Calculated properties

| formula | symmetry | system | method | remark | result |
|---|---|---|---|---|---|
| Mg2ZnSSe2 | Cmc21 | (100) surface, 12.3 Å film | DFT-HSE06 | - | electron affinity 3.1 eV |
| Au2Pd6Pt | C2/m | - | SCAN+rVV10 | - | average DOS within approximately ±0.2 eV of the Fermi level 1.446 states/eV per atom |
| FeScZr2 | P4mm | neutral Zr_Sc, periodic cell with 32 atoms | HISS | - | average DOS within approximately ±0.4 eV of the Fermi level 0.547 states/eV per atom |
| ordered Sr0.5Ca0.5Bi3 | P4/mmm | Cd_Bi (next to 8 Bi and 4 Sr), substitution level 1/24 | TASK | doubtful | average DOS within approximately ±0.4 eV of the Fermi level 0.463 states/eV per atom |
| Al2AsSb | Cm | - | OFR2 | - | average DOS within approximately ±0.4 eV of the Fermi level 0.310 states/eV per atom |
| ScZrGa4 | F-43m | W substituting for Zr, 1 in 4 | DFT-HSE06 | - | average DOS within approximately ±0.4 eV of the Fermi level 0.283 states/eV per atom |
| AsBaO6V(11-20) surface | P312 | 5.0 Å thin film | DFT-HSE06 | - | mean nearest-neighbour (NN) spacing 1.770 angstrom; slab thickness between the outermost nuclei 4.803 angstrom; separation of the closest pair of atoms 1.592 angstrom |
| MnMoO6Te | - | Cl_O (3-fold site) in a sheet, substitution level 1/24 | optPBE-vdW | not the ground state; doubtful | electron affinity 5.0 eV |
| zinc-blende AsIn | - | P_In, substitution level 1/16 | TM | - | energy of substitution 2.3 eV |
| AgGaZn2(11-20) surface | R3m | 8.7 Å thin film | DFT-HSE06 | - | calculated electronic band gap 0.0 eV |
| CoHfRuZr(110) surface | F-43m | 4.5 Å thin film | DFT-PBEsol | - | net magnetic moment μ 0.0 Bohr magnetons per atom |
| Br2Pb2S | Cmcm | isolated sheet, N = 2 layers | DFT-HSE06 | - | calculated electronic band gap 2.7 eV |
| AlSi2Sr | P-3m1 | Sn_Al, 12.5% Sn-doped | DFT-PBEsol | - | average DOS within approximately ±0.4 eV of the Fermi level 0.245 states/eV per atom |
| Po3Ra | P4/mbm | Bi_Po (6-fold site), substitution level 1/24 | DFT-r2SCAN | doubtful: a missing or small moment may come from starting with too little spin, or none | calculated width of the largest electronic gap close to EF 0.622 eV |
| Fe7NiRh2Ta2 | P2_1 | intermediate defect pair | HSE12s | doubtful: it includes the strain energy of another functional's geometry | energy change ΔE on forming the pair from isolated defects -0.093 eV |
| Ru3W(100) surface | I4/mmm | 3.8 Å thin film | DFT-HSE06 | - | workfunction 4.4 eV |